Simulation summary

crystal; symmetry; system; theory; remark; result
L12 Al3Sc; -; Ir-for-Al substitution (IrAl); RPBE; not checked against measurements; "defect relaxation volume -4.0 Å^3; min. slope of formation energy vs. (001) in-plane biaxial tensile strain across orientational variants of the defect 8 meV/%; largest (most positive or least negative) strain derivative of the formation energy among defect orientations, (001) biaxial tension 45 meV/%; strain derivative of the defect formation energy for uniaxial stress along [100] (tensile strain positive), minimum over defect orientations 3 meV/%; rate of change of the formation energy with uniaxial-stress tensile strain along [100], highest value over orientations 33 meV/%"
stepped Si(001)-2x1:Cl surface, SB steps, rebonded edge structure; -; "reaction Ge2H6(g) + Cl* → GeH3* + GeH3Cl(g) (exchange with a surface group; the two bonds swap partners) at a surface Si atom that is rebonded to a step, slab model with a 4.73 nm² lateral cell"; transition-state theory on r2SCAN+rVV10; not checked against measurements; "log₁₀ of the rate of crossing the barrier from the gas, per free site, in s⁻¹, at p = 1 Torr and T = 400 °C -13.5; log₁₀ of the rate of crossing the barrier from the gas, per free site, in s⁻¹, at p = 1 Torr and T = 600 °C -10.0; log₁₀ of the rate of crossing the barrier from the gas, per free site, in s⁻¹, at p = 1 Torr and T = 800 °C -7.7; log₁₀ of the rate of crossing the barrier from the gas, per free site, in s⁻¹, at p = 1 Torr and T = 1000 °C -6.2; log10(k/s⁻¹) from the adsorbed state at 400 °C -4.7; log10(k/s⁻¹) from the adsorbed state at 600 °C -0.8"
InP (110) surface, bare before adsorption, with 1.4 × 10¹⁴ H atoms/cm² adsorbed; -; reaction H(g) → H(surface), periodic surface cell, 1.47 nm² in area; RPBE//r2SCAN+rVV10; r2SCAN+rVV10 missed its lab check on metals; average ΔE of reaction over the coverage range from zero to the present coverage -2.41 eV
amorphous In-Ga-Zn oxide (In:Ga:Zn = 1:3:2); -; "O atom (bonded to 2 In and 1 Ga; to 2 In, 1 Ga and 1 Zn without the defect; 2.85 Å from the defect) at interstitial H (charge +1; as a hydroxyl; nearest metals Zn at 2.4 Å, Zn at 2.5 Å, Ga at 2.6 Å, Zn at 2.7 Å and In at 2.7 Å)"; HSE06 on r2SCAN geometries; "such values missed their lab check; a learned potential made the glass"; ¹⁷O QCC (C_Q) 4.00 MHz
rutile (TiO2); -; H–H defect pair (H(i)–H(i)), q = +2; r2SCAN; -; "Bader effective charge of an individual O atom at a distance of 3.5 Å from the defect center -1.15 e; Bader effective charge of an individual O atom at a distance of 3.6 Å from the defect center -1.20 e; Bader effective charge of an individual O atom at a distance of 3.8 Å from the defect center -1.18 e; Bader effective charge of an individual O atom at a distance of 5.0 Å from the defect center -1.15 e; Bader effective charge of an individual O atom at a distance of 5.8 Å from the defect center -1.14 e"
amorphous In-Ga-Zn-O (In:Ga:Zn = 1:2:1); -; O atom (bonded to 1 Ga and 2 Zn at 1.83 to 2.00 Å), pristine structure from quench run 4; r2SCAN with semicore states; "such values missed their lab check; a learned potential made the glass"; ¹⁷O QCC (C_Q) 4.04 MHz
amorphous In-Zn-O with In:Zn = 2:1; -; "H atom (neighbours Zn at 1.66 Å (which has 3 O), In at 1.96 Å (4 O); nearest O at 2.45 and 2.47 Å) at interstitial H (charge -1; as H on metal; nearest metals Zn at 1.7 Å, In at 2.0 Å, Zn at 2.7 Å, In at 2.8 Å and In at 3.2 Å)"; HSE06 on r2SCAN geometries; "such values missed their lab check, which had only other elements; a learned potential made the glass; usually not the lowest form at this charge"; "quadrupolar coupling C_Q(²H) 0.055 MHz; asymmetry parameter η of the electric field gradient tensor 0.45"
non-defect Hf-O bond near the interface of a-InGaZn4O7 covered by a-HfO2; -; 0.9 Å into the amorphous HfO2 from interface 1, total charge 0, reaction: Hf-O + H2 → Hf-H + H-O; r2SCAN + harmonic transition-state theory; "one path at one site in one model; only H's modes are counted; no tunnelling; not checked against measurements"; "KIE (kH/kD) of the reverse reaction at 125 °C 2.4; KIE (kH/kD) of the reverse reaction at 400 °C 1.8"
monoclinic (P21/c) HfO2 with Se on 6.25% of the anion sites; -; variable-cell relaxation to zero stress, Hf32O60Se4 supercell; r2SCAN+rVV10; -; "effective coordination of Hf atoms 6.1; average length of bonds to Hf 2.128 angstrom; effective coordination of O atoms 3.3; average length of bonds to O 2.130 angstrom; effective coordination of Se atoms 4.2; average length of bonds to Se 2.689 angstrom"
gas-phase dissociation BH3(py)⁺ → BH2(py)⁺ + H; -; py: pyridine; ωB97M-V//ωB97X-D3(BJ); not checked against measurements; dissociation energy at 0 K 0.57 eV
Al5Mo; R-3c; -; r2SCAN; not checked against measurements; "(ħω_p,a)² 15.0 eV²; cc component of the squared intraband plasma frequency, (ħω_p,cc)² 17.3 eV²"
pristine (110) surface of NiAl; -; "reaction [C6H6N]* + Hf(NMe2)4 → NMe2* + [C6H6N]Hf(NMe2)3 (Hf(NMe2)4 = tetrakis(dimethylamido)hafnium) at a full inhibitor layer of aniline (bound by aniline → C6H6N* + ½ H2; 4.3 per nm²), 0.92 nm² of surface per supercell"; r2SCAN+rVV10; "not checked against measurements; an inhibitor lifts off the surface, over an unknown barrier; from a constrained structure, not a true saddle; its electronic state is in doubt"; "ΔETS (vs. separated reactants) 3.79 eV; activation barrier from the adsorbed state 4.56 eV"
OSG (SiCOH) with one methyl group per Si atom (modeled as Si22C22O33H66); -; reaction Si-O + HF → Si-F + H-O of one molecule with one Si-O bond, at a typical Si–O–Si linkage of 150°, breaking bond 1.62 Å, target Si bonded to 3 O and 1 C, leaving O to 2 Si; r2SCAN+rVV10; "this method missed its lab check on reaction energies; the glass is a bond-switching model"; reaction energy relative to the gas-phase molecule and the pristine glass (negative = exothermic) -0.53 eV
alpha-Al2O3; R-3c; H–C defect pair (H(i)–C(O)), charge 0, spin 1/2, about C1 symmetry, nucleus: O with 4 Al at 1.86 to 1.99 Å, 2.72 Å from the atom with the most spin; r2SCAN on HSE06 geometries; in a test radical the isotropic part was over 25% off the all-electron value; "a_iso(¹⁷O) -14.8 MHz; oxygen-17 anisotropic hyperfine constant b, defined by A∥ = a + 2b -6.51 MHz"
bare Mo(110); -; "surface Mo atom (bonded to 10 Mo, and to O, Cl and Mo of the adsorbate; 0.2 Å above the adsorbate-free surface's top heavy atom) beside reacted MoO2Cl2 (split into ClMo (on Mo), 2 × O (on Mo) and Cl (on Mo)), coverage 0.89 per nm²"; r2SCAN ΔSCF on r2SCAN+rVV10 geometries; "its lab check passed, but had no case like this; other products may be lower"; "Mo 3d5/2 binding energy (referenced to the Fermi level, calibrated to one measured line) 227.96 eV; Mo 3d5/2 BE shift from the substrate signal 0.06 eV; Mo 3d5/2 CLS in the initial-state approximation, relative to the substrate peak 0.17 eV; final-state term of ΔEB(Mo 3d5/2) relative to the substrate peak -0.11 eV"
H-terminated 4H-SiC(0001); -; reaction SiHCl(g) + H* → SiH2Cl* (insertion in a surface bond) at a surface Si atom, slab model with a 0.98 nm² lateral cell; transition-state theory on ωB97M-V//r2SCAN+rVV10; not checked against measurements; "log₁₀ of the rate of crossing the barrier from the gas, per free site, in s⁻¹, at p = 1 Torr and T = 1100 °C 1.8; log₁₀ of the rate of crossing the barrier from the gas, per free site, in s⁻¹, at p = 1 Torr and T = 1350 °C 1.9; log₁₀ of the rate of crossing the barrier from the gas, per free site, in s⁻¹, at p = 1 Torr and T = 1600 °C 2.0"
CH2NCH adsorbed on Ru/Si-terminated CsCl-type RuSi(110); -; -; r2SCAN+rVV10//rev-vdW-DF2; the same calculation in rev-vdW-DF2 missed its lab check; reaction energy to form it from the gases CH4, NH3 and H2 3.46 eV
gaseous GaOF; -; name: fluorooxogallium; ωB97X-D3(BJ); -; "Ga-O internuclear distance 1.641 angstrom; Ga-F internuclear distance 1.713 angstrom; F-Ga-O bond angle 180 °"
baddeleyite-type HfO2; -; Sn-for-Hf substitution (SnHf), charge -2, atom: O with 3 Hf at 2.10 to 2.16 Å and 1 Sn at 2.60 Å, 2.6 Å from the defect; r2SCAN ΔSCF; such values missed their lab check; "O 1s BE shift referenced to the same crystallographic site in the pristine host -1.04 eV; O 1s binding energy minus its site-averaged value in the defect-free lattice -0.80 eV; initial-state term of ΔEB(O 1s) (defective minus perfect crystal, same site) -0.86 eV; screening contribution to the O 1s binding-energy shift with respect to the corresponding site in the pristine crystal -0.18 eV"
zeta-Nb2O5; -; Ru-for-Nb substitution (RuNb); r2SCAN; the spin is unsure; "number of unpaired electrons in the -3 charge state 0.0; local magnetic moment on the Ru atom in charge state +2, within its PAW sphere 0.55 μ_B; local magnetic moment on the Ru atom in charge state +1, within its PAW sphere 1.22 μ_B; local magnetic moment on the Ru atom in charge state 0, within its PAW sphere 1.88 μ_B; local magnetic moment on the Ru atom in charge state -1, within its PAW sphere 1.38 μ_B; local magnetic moment on the Ru atom in charge state -2, within its PAW sphere 0.82 μ_B"
the reaction Ru(chd)(CO)3* → Ru(cyclo[CH2CHCHCHCHCH])(CO)3* + H* on Ru(10-15); -; chd: 1,3-cyclohexadiene; RPBE//rev-vdW-DF2; "the barrier may be far too high, as the path may not begin at the reactant's lowest pose; it probably has a faster way to split"; "intrinsic activation energy of the surface step, from the adsorbed reactant 1.16 eV; ETS relative to the gas-phase reactant -0.19 eV"
clean (001) surface of C54-TiSi2; -; "reaction Hacac → C5H7O2* + H* (by C-H scission, with further changes of bonds; Hacac = acetylacetone (enol)), 1.57 nm² of surface per supercell"; optB88-vdW//r2SCAN+rVV10; "not checked against measurements; other bonds change too; the slab has a lower form"; adsorbed-product state energy with respect to the isolated reactants -1.11 eV
TiHF3/Al3Ti(110) (Al-terminated); -; -; rev-vdW-DF2; this method missed its lab check; energy of formation from Ti(s), HF(g) and H2(g) -6.36 eV
hcp Ru(0001) / 3 atomic planes of O-terminated rutile RuO2(100) / hcp Ru(0001) junction; -; stacking listed from the bottom, 12:5:12 coincidence supercell, up to 3% strain, close-packed rows aligned; PBEsol + Landauer transport; "the same calculation in r2SCAN missed its lab check on sharp joins of pure metals; an idealized interface; a layer is distorted or partly rebuilt; a lower structure may exist"; "ASR (area-specific resistance) 1.05 fΩ m²; R̄ 64.2 %; Landauer conductance per unit area 0.6095 ×10¹⁵ S/m²"